Computed values

r²SCAN run on UCo2Ge2 (space group I4/mmm) finished: elastic stiffness constant C11 = 215 GPa, elastic stiffness constant C12 = 103 GPa, elastic stiffness constant C13 = 83.9 GPa, elastic stiffness constant C33 = 235 GPa, elastic stiffness constant C44 = 71.9 GPa, elastic stiffness constant C66 = 79.8 GPa
r2SCAN+rVV10 shifted to the HSE06 gap run on KHg2InS4 (space group I222) finished: direct absorption onset at α = 1 μm⁻¹ = 2.98 eV, calculated absorption threshold measured from the band-gap energy = 0.38 eV, direct absorption onset at α = 10 μm⁻¹ = 3.79 eV, linear absorption coefficient (direct transitions, 589 nm) = 0.00 per μm, ideal solar conversion efficiency of a 0.5 micron thick PV cell without phonon-assisted absorption = 4.2 %
r²SCAN run on MgZr3N (space group Pm-3m) finished: bulk modulus K = 133 GPa
r²SCAN run on Rb2Gd4Cu4S9 (space group C2/m) finished: nearest-neighbour bond length d(Cu–S) = 2.33 Å, nearest-neighbour bond length d(Gd–S) = 2.70 Å, nearest-neighbour bond length d(Rb–S) = 3.23 Å
r²SCAN run on MnAu6In (space group P4/mmm) finished: mean Bader atomic volume of manganese = 11.2 Å3, mean Bader atomic volume of gold = 19.2 Å3, mean Bader atomic volume of indium = 15.6 Å3
r²SCAN run on CaMg4Rh2 (space group P42/mnm) finished: ΔEf = -0.3 eV atom⁻¹
r²SCAN run on Hf5CuPb3 (space group P63/mcm) finished: reflectance at a wavelength of 450 nm = 47 %, reflectance at a wavelength of 550 nm = 49 %, reflectance at a wavelength of 633 nm = 47 %, reflectance at a wavelength of 650 nm = 47 %
r2SCAN shifted to the HSE06 gap run on SrF3 (space group Cmcm) finished: long-wavelength index of refraction = 1.77, ε∞ = 3.15, refractive index at 589 nm = 1.94, long-wavelength refractive-index anisotropy = 0.635, birefringence Δn at 589 nm = 0.913, νd = 4.8
HSE06 run on NaSrAsO4 (space group Pnma) finished: calculated E_gap = 5.6 eV
r²SCAN run on Ba4Al3Si (space group Pmm2) finished: N(EF) = 0.33 per eV per atom
r²SCAN run on YPdPt2 (space group P4/mmm) finished: average imaginary part of the interband relative permittivity (800–2500 nm) = 12
r²SCAN run on La6AgSn (space group I4/mmm) finished: D(EF) with spin-orbit interaction = 0.77 per eV per atom